First-principles data

formula  symmetry  functional  result
rhombohedral Mg₃Rh₃Bi  R-3m  r²SCAN  resistivity times mean free path along worst axis 22.5 ×10⁻¹⁶ Ω m²
monoclinic Li₆Ag₅Zn  C2/m  r²SCAN  resistivity times mean free path along worst axis 11.8 ×10⁻¹⁶ Ω m²
Pu3Cl3F5  P-62m  r2SCAN+U  resistivity times mean free path along worst axis 996 ×10⁻¹⁶ Ω m²; spin polarisation of current 100 %
rhombohedral Hf₂RuAl₃  R-3m  r²SCAN  resistivity times mean free path along worst axis 13.5 ×10⁻¹⁶ Ω m²